## methyl-terminated amorphous SiO$_{2}$ with residual OH (2.8 Si-CH$_{3}$ and 1.4 OH per nm²), a model of SiOCH, tricarbonyl(2,3-dimethylbutadiene)ruthenium adsorbed on a full inhibitor layer of acetic acid (bound by AcOH + OH* → C2H3O2* + H2O; 0.7 per nm²), surface cell area 1.45 nm²
transition-state theory on ωB97M-V//r2SCAN+rVV10 results
remark: not checked against measurements; one patch of a glass that a learned potential made; the slab may have a lower form; with estimated vibrations
log10 of the rate constant of molecular desorption in s⁻¹ (150 °C): 11.7

## one Cu dopant at a first-layer Mo lattice site of the Mo(111) slab
BEEF-vdW on rescaled rev-vdW-DF2 geometries results
remark: the same calculation in rev-vdW-DF2 missed its lab check on pure metals; reference state: run without spin, though it may be magnetic
segregation energy (from the like site 5.2 Å deep, negative if this site is favored): -1.66 eV